| Formula | Symmetry | System | Method | Remark | Result |
|---|---|---|---|---|---|
| La2AsBi | No. 12 | - | HSE06 hybrid DFT | - | computed electronic band gap 0.0 eV |
| ordered Mg0.5Cd0.5Se | No. 8 | substitutional lithium impurity at the cadmium site (site 2 of 2), on 1 of 8 sublattice sites | BLYP+D3(BJ) | - | computed maximum gap around the Fermi energy 1.817 eV; computed occupied-unoccupied gap 0.000 eV |
| Ga3AlPSb3 | P3m1 | (11-20) surface, 8.4 Å film | DFT-LDA | doubtful: it includes the strain energy of another functional's geometry | surface energy 0.6 J/m² |
| ordered BaZr0.5Ti0.5O3 | No. 225 | neutral titanium self-interstitial, 30-atom supercell, elemental reference states | r²SCAN+D3(BJ)-ATM | doubtful: it includes the strain energy of another functional's geometry | defect formation enthalpy ΔHf 4.9 eV |
| VPd3Au12 intermetallic | No. 123 | neutral vanadium self-interstitial, 32-atom host supercell | r²SCAN+D3(BJ) | doubtful: the average over energy may be far from the value at the Fermi level itself, and can even change the other way | near-Fermi-level density of states (DOS, window half-width ≈ 0.4 eV) 0.396 states/eV per atom |
| Ir4Ni5 | I4/mmm | (100) surface, 7.8 Å film | DFT-LDA | - | magnetization M 0.3 μB per atom |
| SrMgSe2 (strontium magnesium selenide) | No. 166 | (11-20)-oriented surface, 10.3 Å thick | PBEsol+D3 | - | surface energy 1.0 J/m² |
| Ag5BiTe6 | C2/m | (010) surface, 12.4 Å film | r²SCAN+SOC | - | near-Fermi-level density of states (DOS, window half-width ≈ 0.2 eV) 0.585 states/eV per atom |
| CaZrP2 (calcium zirconium phosphide) | No. 160 | (11-20)-oriented surface, 3.8 Å thick | SOGGA | doubtful: it includes the strain energy of another functional's geometry | surface energy 1.0 J/m² |
| Ti7MoCN3 | Cm | - | BEEF-vdW | - | near-Fermi-level density of states (DOS, window half-width ≈ 0.4 eV) 0.520 states/eV per atom |
| Ba3Mg3CdAu4 | Cm | - | r2SCAN meta-GGA | - | average distance d_avg from Mg to the 10 nearest atoms 3.213 Å; average distance d_avg from Cd to the 10 nearest atoms 3.250 Å |
| ordered Mg0.4Zn0.6S0.2Te0.8 | No. 160 | (11-20)-oriented surface, 8.6 Å thick | DFT (PBEsol) | - | E_vac − E_VBM 5.4 eV |
| ScHfIr2 intermetallic | No. 123 | (110)-oriented surface, 6.6 Å thick | DFT (PBEsol) | - | work function Φ 4.4 eV |
| Ca5Au2 | C2/c | - | HSE12s | - | near-Fermi-level density of states (DOS, window half-width ≈ 0.4 eV) 0.662 states/eV per atom |
| Fe7Co | Fmmm | - | r2SCAN meta-GGA | doubtful: it relaxed to a cell whose proportions differ from the given one's by over 8% | near-Fermi-level density of states (DOS, window half-width ≈ 0.4 eV) 0.625 states/eV per atom; spin polarization ratio near the Fermi energy -52.79 %; highest spin magnetic moment among all atomic sites 2.900 μ_B |
| Sc4AgZnGa2 | R-3m | neutral Ga vacancy, 32-atom cell | DFT-LDA | - | near-Fermi-level density of states (DOS, window half-width ≈ 0.4 eV) 0.888 states/eV per atom |
| ordered MgHf0.5Zr0.5Rh2 | No. 123 | - | HSEsol | - | near-Fermi-level density of states (DOS, window half-width ≈ 0.4 eV) 0.193 states/eV per atom |
| Zr6B2CS3 | No. 2 | substitutional bromine impurity at the sulfur site (site 1 of 2), on 1 of 9 sublattice sites | OFR2 | doubtful: it includes the strain energy of another functional's geometry | energy of substitution 1.7 eV |
| HfZrSnN (hafnium zirconium tin nitride) | No. 187 | neutral nitrogen vacancy, 32-atom supercell, elemental reference states | SevenNet-l3i5 (machine-learned potential) | - | defect formation enthalpy ΔHf 3.9 eV |
| EuAl2Ge2 (europium aluminum germanide) | No. 164 | neutral aluminum antisite on the europium site, 30-atom host supercell | PBEsol+U | - | near-Fermi-level density of states (DOS, window half-width ≈ 0.4 eV) 0.229 states/eV per atom; spin polarization ratio near the Fermi energy 16.40 %; cell spin magnetic moment 35.2 μ_B; highest spin magnetic moment among all atomic sites 6.730 μ_B |
| Sr2GeNAs | No. 11 | (010)-oriented surface, 3.9 Å thick | DFT-LDA | doubtful: it includes the strain energy of another functional's geometry | surface energy 0.7 J/m² |
| Sr3PdSn3Bi2 | P-62m | - | MACE-MPA-0 (machine-learned potential) | - | C11 48.08 GPa; C12 49.87 GPa; C13 21.44 GPa; C33 64.60 GPa; C44 14.14 GPa |
| SrMgAgZn | R3m | - | WC | - | near-Fermi-level density of states (DOS, window half-width ≈ 0.4 eV) 0.527 states/eV per atom |
| ordered Sr0.5Ca0.5Ag | No. 123 | (110)-oriented surface, 10.6 Å thick | DFT (PBEsol) | - | computed electronic band gap 0.0 eV |